Calculated properties

Substitutional S on the N site (SN) in β-Si3N4 [P6_3/m, no. 176] (charge -3, on the N site with 3 Si at 1.73 to 1.74 Å, atom: N with 3 Si at 1.70 to 1.98 Å, 2.9 Å from the defect) was studied in r²SCAN, where its ground-state Bader charge of N equals -2.27 e and its change in N Bader charge relative to the perfect crystal equals 0.04 e.
ZnMe2 adsorbed on bare Ge(100), with buckled dimers (p(2×2)) (coverage 0.78 per nm², reacted: split into ZnCH3 (on Ge) and CH3 (on Ge), 1 Zn-C bond opened) was studied in r2SCAN+rVV10 (remark: this method missed its lab check; other products may be lower), where its E_ads for reactive adsorption from the gas phase (negative if exothermic) equals -2.03 eV.
Within ωB97X-D3(BJ), gaseous Ir(CO)(PH3)⁻ (singlet, anion of: carbonyl(phosphine)iridium) is found to have an iridium–carbon distance of 1.810 Å, an iridium–phosphorus distance of 2.169 Å and an angle between the Ir–C and Ir–P bonds of 129 deg.
Within ωB97M-V//ωB97X-D3(BJ), the electron-induced dipolar dissociation of gaseous AlH3(CO) into H⁻ and AlH2(CO)⁺ (remark: not checked against measurements) is found to have a thermodynamic threshold (T = 0 K) of 9.32 eV.
Within r²SCAN, a Ga atom (bonded to 5 O; 2.77 Å from the defect) at interstitial H (charge -1; as a hydroxyl; nearest metals Ga at 2.4 Å, Ga at 2.6 Å, Ga at 2.7 Å, Ga at 2.8 Å and Ga at 2.9 Å) in Ga2O3 in the amorphous state (remark: not checked against measurements; a learned potential made the glass; metals trap two of the electrons, and in HSE06 such forms are almost never as stable as charge +1; includes a lasting rearrangement of the glass; without the cell's charged background, about 0.2 eV higher per unit of positive charge; with the core hole its sign may differ) is found to have an initial-state Ga 1s core-level shift (CLS) from the mean Ga binding energy in the defect-free film of 0.31 eV and an initial-state Ga 1s core-level binding energy shift relative to the same atom in the defect-free structure of 0.48 eV.
the gas-phase dissociation AlEt3 → AlEt2 + C2H5 was studied in PBE0-D3(BJ)//ωB97X-D3(BJ) (remark: not checked against measurements), where its 0 K bond dissociation energy equals 3.08 eV.
The B-F pair (B(C)–F(i)) in 4H-SiC (4H polytype, charge +1, spin 1/2, on the quasi-cubic site of C, about Cs symmetry, nucleus: F with 1 B at 1.43 Å and 1 Si at 1.68 Å, part of the defect, 1.43 Å from the atom with the most spin) was studied in r2SCAN on HSE06 geometries (remark: in a test radical the isotropic part was over 25% off the all-electron value), where its isotropic part of the fluorine-19 hyperfine coupling equals 233 MHz and its ¹⁹F axial hyperfine parameter (A∥ − a_iso)/2 equals 69.1 MHz.
Within transition-state theory on optB88-vdW//r2SCAN+rVV10, the reaction O-H* + HfCl4 → O-HfCl3* + HCl on amorphous Si2N2O with 1.7 NH2, 3.4 OH and 3.4 NH per nm² (1.18 nm² cell, gas at 10 Pa) (remark: r2SCAN+rVV10 missed its lab check on sticking probabilities; its edge-sharing tetrahedra may be unusually reactive; one patch of a glass that a learned potential made; the adsorbed by-product has given its proton to another atom; the saddle may be that of another motion; the slab has a lower form) is found to have a log10(k_−1/s⁻¹) for the reverse step at 250 °C of 11.0.
the gas-phase dissociative ionization e⁻ + In(MeCp)Me → InMe + MeCp⁺ + 2 e⁻ was studied in PBE0-D3(BJ)//ωB97X-D3(BJ) (remark: not checked against measurements; a ground state's spin is unsure), where its thermodynamic threshold (T = 0 K) equals 9.02 eV.
Within optB88-vdW//rev-vdW-DF2, the bond scission of adsorbed PH2 that gives PH* and H* on ruthenium (0001) (remark: the same calculation in rev-vdW-DF2 missed its lab check; the saddle is mainly another motion than the bond's breaking) is found to have an energy barrier for the surface reaction from the adsorbed initial state of 0.15 eV.
Within r2SCAN ΔSCF, an O atom (neighbours Zn at 1.91 Å (which has 4 O), Ga at 1.95 Å (6 O), Ga at 1.97 Å (4 O); 2.42 Å from the defect) at interstitial H (charge -1; as H on metal; nearest metals In at 1.8 Å, Ga at 1.9 Å, Zn at 3.3 Å, In at 3.4 Å and In at 3.4 Å) in amorphous indium gallium zinc oxide with an atomic ratio of In:Ga:Zn = 2:2:1 (remark: not checked against measurements; a learned potential made the glass; usually not the lowest form at this charge; includes a lasting rearrangement of the glass; without the cell's charged background, about 0.2 eV higher per unit of positive charge) is found to have a XPS chemical shift ΔEb of the O 1s level relative to its mean in the defect-free film of -0.52 eV.
initially bare rutile TiO2(110), after replacing 2.6 O per nm² by 2 Cl each (1.15 nm² cell) was studied in r2SCAN+rVV10 (remark: a rebuilt layer, which a real surface needn't reach; sensitive to the slab's thickness), where its number of cleaved back bonds in the supercell equals 1.
Within r2SCAN on r2SCAN+rVV10 geometries, an O atom (bonded to O, and to Si and Co of the surface; one of 2 alike) of intact adsorbed O3 on clean CoSi2(111) with the surface stacking sequence Si/Co/Si (at a coverage of 0.91/nm²) (remark: at best metastable, as a reacted form is lower) is found to have a ground-state Bader charge of O of -0.76 e, a Bader charge on core-ionised O, counting the hole's positive charge of -0.55 e and a screening electrons gained by the adsorbate with the core hole (Bader count, which overstates charge transfer) of 0.79.
the reaction TaCl5(g) + 13/2 SiHCl3(g) → TaSi2(s) + 9/2 SiCl4(g) + 13/2 HCl(g) was studied in RPBE//rev-vdW-DF2 (remark: this method missed its lab check, putting depositions too far uphill), where its ΔE_elec of reaction equals 3.93 eV, its Gibbs free energy of reaction at 200 °C and 1 bar partial pressure of each gas equals 2.13 eV, its Gibbs free energy of reaction at 300 °C and 1 bar partial pressure of each gas equals 1.78 eV and its Gibbs free energy of reaction at 400 °C and 1 bar partial pressure of each gas equals 1.43 eV.
gaseous Ge(SH)3 (name: tris(sulfanyl)germanium) was studied in ωB97X-D3(BJ), where its centre-to-ligand Ge–S distance equals 2.218 Å and its sulfur–germanium–sulfur angle equals 107 deg.
S on O's site near the interface of amorphous Al2O3 on monolayer MoS2 (interface 1, depth 1.0 Å into a-Al2O3, 3 aluminum neighbors) was studied in HSE06+D3(BJ) (remark: one site in one model; a metastable level; includes a wider rearrangement of the stack; not converged with the cell's size; this method missed its lab check; includes rebonding), where its vertical level above valence band of monolayer MoS2 (charge +1 to 0) equals 1.29 eV, its energy gained by relaxing the defect in charge state 0 from the geometry of charge state +1 equals 0.81 eV and its ΔQ (+1/0) equals 76.2 amu^½ Å.
Within harmonic transition-state theory on r2SCAN+rVV10//rev-vdW-DF2, removal of the CH3N(CH3)CH2C(CH3)O ligand from adsorbed Ni(CH3N(CH3)CH2C(CH3)O) on Ni(111) to form Ni* + CH3N(CH3)CH2C(CH3)O* (remark: the same calculation in rev-vdW-DF2 missed its lab check on barriers; close to its periodic image, so may depend on the cell's size) is found to have a log10 of the forward rate constant in s⁻¹ at 200 °C of 7.2, a log10 of the forward rate constant in s⁻¹ at 300 °C of 7.8, a log10 of the forward rate constant in s⁻¹ at 400 °C of 8.2 and a log10 of the reverse rate constant in s⁻¹ at 300 °C, per site at unit coverages of 10.8.
Within ωB97X-D3(BJ), gaseous AlF2Cl⁺ (doublet, cation of: chlorodifluoroaluminium) is found to have a centre-to-ligand Al–F distance of 1.606 Å, an aluminum–chlorine distance of 2.288 Å, a smallest Cl–Al–F valence angle of 104 deg, a maximum Cl-Al-F angle of 106 deg and a fluorine–aluminum–fluorine angle of 150 deg.
Within LAK on r2SCAN geometries, an O atom (bonded to 3 In; 3.91 Å from the defect) at interstitial H (charge -1; as H on metal; nearest metals In at 1.8 Å, In at 2.2 Å, In at 2.5 Å, In at 3.0 Å and In at 3.2 Å) in amorphous ternary oxide containing indium and gallium in a mole ratio of 2 to 1 (remark: such values missed their lab check; a learned potential made the glass; usually not the lowest form at this charge; includes a lasting rearrangement of the glass) is found to have an oxygen-17 quadrupolar coupling C_Q of 3.84 MHz.
Within HSE06 ΔSCF on r2SCAN+rVV10 geometries, a Cl atom (bonded to Hf; one of 2 alike) of gaseous dichlorobis(cyclopentadienyl)hafnium (HfCp2Cl2) (in the isolated-molecule limit) (remark: its lab check passed, but lacked some of these elements) is found to have a Cl 2p3/2 BE (vs. E_vac, one-point calibration to experiment) of 204.18 eV and a Cl 2p3/2 binding energy shift relative to Cl bonded to H in gas-phase HCl of -3.21 eV.
Within HSE06-D3(BJ)//r2SCAN+rVV10, RuO4 adsorbed on hydroxylated α-cristobalite SiO2(101) (4.9 single silanols/nm²) (1.63 nm² surface unit cell) (remark: not checked against measurements) is found to have a non-dissociative adsorption energy (negative if bound) of -0.47 eV.
the Σ11(113)[1-10] STGB in bcc Mo was studied in RPBE (remark: the same calculation in r2SCAN missed its lab check), where its grain boundary energy per unit area equals 1.803 J m-2.
Within r2SCAN+rVV10, an F atom (bonded to 2 Hf of the surface) of the adsorbed product of the step MoF6 → MoF5* + F* on clean m-HfO2(-111) (at a coverage of 0.76/nm²) (remark: the product may have lower forms) is found to have a smallest r(F–Hf) to a substrate atom of 2.12 Å, a longest F–Hf(surf) bond length of 2.13 Å and a height z (z = 0 at the top heavy atom of the adsorbate-free surface) of 0.0 Å.
Within r2SCAN+rVV10, an AbbA CbA-stacked antiparallel heterobilayer of HfS2 on GaS (stacking listed bottom to top, anions in uppercase, layers strained to a common in-plane lattice constant) (remark: not checked against measurements) is found to have a vacuum-aligned VBM (upper-side vacuum as zero, at 0.20 of the Γ-to-K path) of -6.358 eV, a share of the VBM partial charge density in layer 1 from the bottom of 87 %, a share of the VBM partial charge density in layer 2 from the bottom of 13 %, an E_CBM(M) − E_vac (top side) of -5.167 eV, a CBM weight on layer 1 from the bottom of 1 % and a CBM weight on layer 2 from the bottom of 99 %.